orthorhombic Sr2Ge (Pnma), (102) surface by r2SCAN → γ_surf 0.7 J/m^2
tantalum ruthenium boride Ta₇Ru₆B₈ (P6/m), (101̄0) surface by r2SCAN → γ_surf 3.3 J/m^2
tantalum gallium carbide Ta₄Ga₂C (Pbam), (130) surface by r2SCAN → γ_surf 2.4 J/m^2
Mg2Ir5AlB2 (P4/mbm), (100) surface by r2SCAN → γ_surf 2.4 J/m^2
strontium zincate (SrZnO₂) (P3₁21), (0001) surface by r2SCAN → γ_surf 1.0 J/m^2
CrOF (Pmmn), (001) surface by r²SCAN+rVV10 → γ_surf 0.2 J/m^2
BaRh₂Ge₄S₆ (Pbca), (010) surface by r2SCAN → γ_surf 0.7 J/m^2
Fe3AlSi2 (P-3m1), (0001) surface, no spin by r2SCAN → γ_surf 2.8 J/m^2
barium copper silicide BaCu₉Si₄ (I4/mcm), (103) surface by r2SCAN → γ_surf 1.4 J/m^2
Hg₈Se₇S (F4̄3m), (211) surface by r2SCAN → γ_surf 0.2 J/m^2
Sn₄SI₆ (C2/m), (201̄) surface by r²SCAN+rVV10 → γ_surf 0.2 J/m^2
Hf₅GaSn₃ intermetallic (P6₃/mcm), (112̄2) surface by r2SCAN → γ_surf 1.6 J/m^2
Ag₂CdGeTe₄ (I4̄), (110) surface by r²SCAN+rVV10 → γ_surf 0.5 J/m^2
Pt₇Sn(SO₄)₈ (P1̄), (101̄) surface by r2SCAN → γ_surf 0.4 J/m^2
tantalum gallium boride Ta₄GaB (P4/mcc), (102) surface by r2SCAN → γ_surf 2.9 J/m^2
ScPd (Pm-3m), (221) surface by r²SCAN+rVV10 → γ_surf 1.7 J/m^2
Fe₇Ni₂ intermetallic (P3̄m1), (112̄1) surface by r2SCAN → γ_surf 2.6 J/m^2
V₄Al₅ intermetallic (C2/m), (101̄) surface by r2SCAN → γ_surf 1.9 J/m^2
Ni2N (P4/mmm), (110) surface, no spin by r2SCAN → γ_surf 1.1 J/m^2
yttrium cadmium germanide Y₂CdGe₂ (P4/mbm), (100) surface by r2SCAN → γ_surf 1.1 J/m^2
InGa₃(NO₂)₄(NO₃)₁₆ (I4̄), (001) surface by r²SCAN+rVV10 (remark: may be polar) → γ_surf 0.2 J/m^2
CsK₄Bi₄ intermetallic (C2/m), (001) surface by r²SCAN+rVV10 → γ_surf 0.2 J/m^2
thulium nickel silicide TmNiSi₂ (Cmcm), (111) surface, spin polarization neglected by r2SCAN → γ_surf 1.6 J/m^2
Cu2SnTe3 (Cc), (001) surface by r²SCAN+rVV10 → γ_surf 0.4 J/m^2